Simulation summary

Crystal & System & Method & Remark & Result \\
\hline
clean Ru(0001) & reaction nPrCOOH → C4H7O2* + H* (by C-H scission; nPrCOOH = butanoic acid), surface cell area 1.01 nm² & optB88-vdW//r²SCAN+rVV10 & not checked against measurements & reaction energy with the products still adsorbed and the surface annealed, referenced to the separated reactants -1.34 eV \\
reaction Rh(C2H4)(Cp)* → Rh(Cp)* + C2H4* on Al/Rh-terminated RhAl(110) & - & optB88-vdW//rev-vdW-DF2 & this method puts whole depositions too far uphill & reaction energy with each species adsorbed separately -0.53 eV \\